{"compound": "a parallel bilayer of CdI2-type ZnCl2 on GaS sliding from AbbA BcA to AbbA CaB stacking", "system": "sites lettered from the bottom, anions in capitals, strained to a common lattice", "method": "HSE06-D3(BJ) on r2SCAN+rVV10 geometries", "remark": "not checked against measurements", "change in the electrostatic potential offset (upper vacuum plateau minus lower) [mV]": 0.8, "switchable 2D sheet polarization (half the size of the change in dipole per area normal to the plane) [pC/m]": 0.003}
{"compound": "bilayer of GaSe-type GaInS2 (S-Ga-In-S from the bottom) on GaSe sliding from AbbA BaaB to AbbA CbbC stacking", "system": "stacking notation starts at the bottom, capitals mark anions, common in-plane lattice imposed on the layers", "method": "HSE06-D3(BJ) on r2SCAN+rVV10 geometries", "remark": "not checked against measurements", "change in the electrostatic potential offset (upper vacuum plateau minus lower) [mV]": 14.4, "switchable 2D sheet polarization (half the size of the change in dipole per area normal to the plane) [pC/m]": 0.064}